Formula  Symmetry  Functional  Calculated energy band gap [eV]
CuCdGaS3  Cm  HSE06  1.41
Ge2Te3  R-3  HSE06  0.79
GeP4S7  P-3m1  HSE06+D3  0.42
marokite (CaMn2O4)  -  r2SCAN+U  2.26
Ba3(BO3)As  P63/mmc  r2SCAN+rVV10  1.75
Ag2CuPTe4  Pmn21  HSEsol  0.37
1:2 ordered perovskite Ba3MgNb2O9  -  r2SCANh  4.15
CdBe2Se3  Fdd2  HSE06  3.38